Computed values

Zr3SnSe8 in R-3m, #166 / rVV10 / atomic volume: 27 A^3/atom
AlB2-type NbB2 in P6/mmm, #191 / PBEsol+DMFT / computed bandgap energy: 0.0 eV [experiment: band gap 0 eV (AlB2 type, a metal, no gap)]
CuAl2Se3I in Cm, #8 / DFT (PBEsol) / effective mass of electrons: 0.17 m₀
cubic perovskite SrSiO3, under 10 GPa / SG4 (remark: without LO-TO splitting) / top zone-centre optical mode: 683 1/cm
PdCu2In in P4/mmm / PET-OMAD-S (machine-learned potential) (remark: without LO-TO splitting) / top zone-centre optical mode: 210 1/cm
B19 MoIr in Pmma / hybrid DFT (HSE06) (remark: doubtful: it includes the strain energy of another functional's geometry) / formation enthalpy: -0.3 eV/atom
hexagonal InFeO3 / r2SCAN+SOC (remark: not the ground state) / magnetization M: 1.0 μB per atom
Na2Li2SrP2 in R-3m / hybrid DFT (HSE06) / computed bandgap energy: 1.8 eV
K3LuTa2O8 in P-3m1 / DFT (PBEsol) / atomic volume: 17 A^3/atom
TiSSe in P-3m1, #164 / r2SCAN+D3(BJ) (remark: without LO-TO splitting) / top zone-centre optical mode: 376 1/cm
CoMoCu in P4/nmm / PET-OMat-S (machine-learned potential) / minimum optical phonon frequency ω_min at the Γ point (imaginary modes negative): 83.72 1/cm
Ca2ZnNi2 in Immm, #71, (100) in-plane biaxial strain of -0.8% / DFT (r2SCAN) / d_max from Zn to its first coordination shell: 2.467 Å / strain component in the direction normal to (100): 0.729 %
Ba2Cu2O3 in C2/m / DFT (r2SCAN) / atomic volume: 21 A^3/atom
W2TiSi2C5 in R3m, #160, under uniaxial strain of +2% in the [0001] direction / HSE12s+SOC / computed bandgap energy: 0.0 eV
ordered Sc0.5Al0.5N in Pmmn, #59, uniaxially strained by +3% along [100], zero transverse strain / BLYP / computed Eg (direct): 1.128 eV
SrLaPSe in R3m, #160 / PET-MAD-S 1.6 (machine-learned potential) / shear modulus (VRH average): 33.98 GPa / Hill-averaged Young's modulus: 83.64 GPa / single-crystal elastic constant C11: 98.51 GPa / single-crystal elastic constant C12: 26.74 GPa / single-crystal elastic constant C13: 33.05 GPa / single-crystal elastic constant C33: 83.48 GPa